Computed values

Formula, Space group, System, Functional, Remark, Result, expt.
MgPb3Se2Te2, "R3m, rhombohedral", (10-10) in-plane biaxial strain of +2%, PBEsol, without LO-TO splitting, top zone-centre optical mode 210 cm⁻¹, -
theta-Al2O3, -, -, HSE06+BSE, -, n at 589 nm including e–h interaction 1.804, "Al2O3 (corundum, R-3c): refractive index = 1.76 (average value)"
ZrHf2Se3Te3, "P31m, trigonal", -, LDA, -, "DOS near EF (about ±0.4 eV) 0.290 states/eV per atom; energy of mixing ΔE_mix (reference states: ZrSeTe and HfSeTe, both in space group P3m1) -0.111 meV atom⁻¹", -
BaSrHfPtO6, Cm, -, r2SCAN+D3(BJ)-ATM, -, "orientationally averaged electronic relative permittivity εr,∞ 5.219; polarization-averaged long-wavelength refractive index 2.284", -
Sc2SbBi, P63/mmc, +1% biaxial strain in the (0001) plane, WC, -, DOS near EF (about ±0.2 eV) 0.235 states/eV per atom, -
Mg2Sc, Fd-3m, -, PBEsol, -, crystallographic density Dx 2.265 g/cm^3; average nearest-neighbor distance 3.061 angstrom; unit-cell edge length a 8.187 angstrom; mean Sc-site bond distance (CN = 16) 3.432 angstrom, -
L10 VIr, P4/mmm, -, PET-OMat-S (machine-learned potential), without LO-TO splitting, top zone-centre optical mode 227 cm⁻¹, -
ZnGe, "C2/m, monoclinic", -, HSE06, doubtful: it includes the strain energy of another functional's geometry, enthalpy of formation 0.18 eV atom⁻¹, -
Si4GePd3, "R3, rhombohedral", -, PBEsol, -, lowest zone-center optical phonon frequency (negative if imaginary) 57.00 cm⁻¹, -
PbTa2, "I4/mmm, tetragonal", (110) in-plane biaxial strain of -1.2%, LDA, without LO-TO splitting, top zone-centre optical mode 173 cm⁻¹, -
orthorhombic PtSi, Pnma, -1% uniaxial strain along [001], HSE06, -, DOS near EF (about ±0.2 eV) 0.177 states/eV per atom; ΔE vs. the undeformed cell 0.768 meV atom⁻¹; axial stress under uniaxial loading (tensile positive) -1.841 GPa, -
TaVSn, Imma, on the lattice of TaVAl, WC, -, DOS near EF (about ±0.2 eV) 0.751 states/eV per atom, -